DFT results

crystal; system; method; remark; E_vac − E_CBM [eV]
Sb2S3; sheet; LDA; -; 4.42
BiSbS3; 2D sheet, +0.75% uniaxial strain in its plane, at right angles to a shortest lattice vector; HSE06@PBE; doubtful; 5.00
MoSSe; sheet, +1.2% biaxial strain in its plane; HSE06@PBE; -; 3.63
ordered GaTe0.5Se0.25S0.25; 2D sheet, +1% uniaxial strain along a shortest lattice vector; LDA; -; 4.16
ordered MoSe0.5S1.5; 2D sheet, +0.8% uniaxial strain along a shortest lattice vector; PBEsol; -; 4.10
SnPbSSe; sheet, -1.5% biaxial strain in its plane; LDA; doubtful; 3.59
WSe2; sheet; PBE; -; 3.51
WSSe; 2D sheet, +1% biaxial strain in its plane; r2SCAN; doubtful; 4.36